DFT results

Within r2SCAN meta-GGA, La3 Mg2 O14 Sb3 (No. 166) is found to have a calculated density of 6.08 g/cc, a decomposition energy ΔE$_d$ (compound minus competing phases) of 7 meV/atom and an atomisation energy per atom of 5.50 eV atom⁻¹. Al1 B2 Li2 (No. 166) was studied in r2SCAN+rVV10, where its enthalpy of formation equals -0.10 eV atom⁻¹. Cu4 O12 Sb1 Ta2 Zn1 (No. 1) was studied in r2SCAN+U, where its net magnetization equals 0.00 μ_B/atom. Al4 Co2 O9(0001) surface (No. 165) (treated as non-magnetic) was studied in r2SCAN meta-GGA, where its IP equals 5.23 eV.